We ran r²SCAN on orthorhombic Ba₄B₁₁O₂₀F (space group Cmc2₁) and found that its enthalpy of formation is -2.90 eV/atom.